Computed values

[harmonic transition-state theory on RPBE//rev-vdW-DF2] BHCl* → BH* + Cl* on Ir(111): log10(k_1/s⁻¹), forward step, T = 200 °C = 12.1, log10(k_1/s⁻¹), forward step, T = 300 °C = 12.3, log10(k_1/s⁻¹), forward step, T = 400 °C = 12.5, lg(k_rev/s⁻¹) at 300 °C, site-normalised, unit coverages = 8.1
[harmonic transition-state theory on r²SCAN+rVV10//rev-vdW-DF2] CH2C(CH2)OH* → CH2C(CH2)O* + H* on Cu(111) (remark: the same calculation in rev-vdW-DF2 missed its lab check on barriers): log10(k_1/s⁻¹), forward step, T = 200 °C = 5.2, log10(k_1/s⁻¹), forward step, T = 300 °C = 6.5, log10(k_1/s⁻¹), forward step, T = 400 °C = 7.4, lg(k_rev/s⁻¹) at 300 °C, site-normalised, unit coverages = 4.3
[harmonic transition-state theory on optB88-vdW//rev-vdW-DF2] the reaction CCN* → CN* + C* on Al-terminated θ-CuAl2(001) (remark: the same calculation in rev-vdW-DF2 missed its lab check on barriers; the surface itself rearranges): log10(k_1/s⁻¹), forward step, T = 200 °C = -7.0, log10(k_1/s⁻¹), forward step, T = 300 °C = -3.5, log10(k_1/s⁻¹), forward step, T = 400 °C = -1.0
[harmonic transition-state theory on r²SCAN+rVV10//rev-vdW-DF2] elementary step CH2CCHCH* + O* → CHCHCCH* + OH* on Ru(10-15) (remark: the same calculation in rev-vdW-DF2 missed its lab check on barriers): log10 of the forward reaction rate per site in s⁻¹ at unit coverages and 200 °C = -1.0, log10 of the forward reaction rate per site in s⁻¹ at unit coverages and 300 °C = 1.4, log10 of the forward reaction rate per site in s⁻¹ at unit coverages and 400 °C = 3.2, lg(k_rev/s⁻¹) at 300 °C, site-normalised, unit coverages = 1.4
[harmonic transition-state theory on RPBE//rev-vdW-DF2] CHCHCO* → CHCHC* + O* on Rh(211): log10(k_1/s⁻¹), forward step, T = 200 °C = 1.5, log10(k_1/s⁻¹), forward step, T = 300 °C = 3.4, log10(k_1/s⁻¹), forward step, T = 400 °C = 4.8, lg(k_rev/s⁻¹) at 300 °C, site-normalised, unit coverages = -0.8
[harmonic transition-state theory on optB88-vdW//rev-vdW-DF2] the reaction AlH(acac)* → Al(acac)* + H* on Mo(110), acac: acetylacetonate (remark: the same calculation in rev-vdW-DF2 missed its lab check on barriers; no saddle, as the path falls straight to the products): log10(k_1/s⁻¹), forward step, T = 200 °C = 11.1, log10(k_1/s⁻¹), forward step, T = 300 °C = 11.4, log10(k_1/s⁻¹), forward step, T = 400 °C = 11.6, lg(k_rev/s⁻¹) at 300 °C, site-normalised, unit coverages = 9.4
[harmonic transition-state theory on rev-vdW-DF2] dissociation of adsorbed SiBrCl2 into SiCl2* and Br* on Si-terminated NbSi2(10-12) (remark: this method missed its lab check on barriers): log10(k_1/s⁻¹), forward step, T = 200 °C = 11.0, log10(k_1/s⁻¹), forward step, T = 300 °C = 11.3, log10(k_1/s⁻¹), forward step, T = 400 °C = 11.5, lg(k_rev/s⁻¹) at 300 °C, site-normalised, unit coverages = 7.6
[harmonic transition-state theory on optB88-vdW//rev-vdW-DF2] the reaction AlCpI* → AlI* + (Cp)* on Al/Ni-terminated NiAl(110) (remark: the same calculation in rev-vdW-DF2 missed its lab check on barriers; the saddle has no imaginary mode on a rigid slab): log10(k_1/s⁻¹), forward step, T = 200 °C = 3.7, log10(k_1/s⁻¹), forward step, T = 300 °C = 5.1, log10(k_1/s⁻¹), forward step, T = 400 °C = 6.0, lg(k_rev/s⁻¹) at 300 °C, site-normalised, unit coverages = 8.9
[harmonic transition-state theory on rev-vdW-DF2] loss of one Cl atom from adsorbed SiClN(CH3)2 to the surface, forming SiN(CH3)2* and Cl*, on Si-terminated MoSi2(112) in the tetragonal phase (remark: this method missed its lab check on barriers): log10(k_1/s⁻¹), forward step, T = 200 °C = 8.3, log10(k_1/s⁻¹), forward step, T = 300 °C = 9.1, log10(k_1/s⁻¹), forward step, T = 400 °C = 9.6, lg(k_rev/s⁻¹) at 300 °C, site-normalised, unit coverages = 7.6
[harmonic transition-state theory on rev-vdW-DF2] reaction Ni(dmap)2* → Ni(CH3N(CH3)CH2C(CH3)O)(dmap)* + H* on Si-terminated NiSi2(111), dmap: 1-dimethylamino-2-propoxide (remark: this method missed its lab check on barriers; only an estimate, as no saddle converged): log10(k_1/s⁻¹), forward step, T = 200 °C = 9.0, log10(k_1/s⁻¹), forward step, T = 300 °C = 9.9, log10(k_1/s⁻¹), forward step, T = 400 °C = 10.6, lg(k_rev/s⁻¹) at 300 °C, site-normalised, unit coverages = -4.6, log10 of the reactive uptake coefficient per gas-surface collision at T = 300 °C = 0.0
[harmonic transition-state theory on optB88-vdW//rev-vdW-DF2] dissociation of adsorbed CH3CH into CH2CH* and H* on Al-terminated Al3Ti(110) (remark: the same calculation in rev-vdW-DF2 missed its lab check on barriers): log10(k_1/s⁻¹), forward step, T = 200 °C = 2.0, log10(k_1/s⁻¹), forward step, T = 300 °C = 3.8, log10(k_1/s⁻¹), forward step, T = 400 °C = 5.1, lg(k_rev/s⁻¹) at 300 °C, site-normalised, unit coverages = 7.4
[harmonic transition-state theory on RPBE//rev-vdW-DF2] SiH3SiHSiH3 dissociation into SiH3SiH and SiH3 on the Ni-terminated (100) surface of δ-Ni2Si (lattice axes b < a < c) (remark: a bond is so stretched that an adsorbate may be little more than its pieces; the barrier may be too low, as DFT didn't follow the whole path; only an estimate, as no saddle converged): log10(k_1/s⁻¹), forward step, T = 200 °C = 6.3, log10(k_1/s⁻¹), forward step, T = 300 °C = 7.5, log10(k_1/s⁻¹), forward step, T = 400 °C = 8.3